PBE0-D3(BJ)/SMD//B3LYP-D4 run on aqueous cleavage of the Si-Sb bond of SiH2(OH)-SbH2 (a cluster model of antimony-doped silicon) by HF, 3 further explicit waters, etchant at 1 mol/L, associative path (remark: this method missed its lab check; the change with temperature is unreliable) finished: log10 of the per-bond transition state theory rate in s⁻¹ at 80 °C in 1 M etchant = 3.1
PBEsol at r2SCAN's lattice run on β-Ga₂O₃, Vac_Ga-N_O pair, charge +4, at a 4-fold site of Ga and a 4-fold site of O, C1 but nearly Cs symmetry finished: mean separation of the defect's nitrogen atom from 3 neighbouring oxygen atoms = 1.260 Å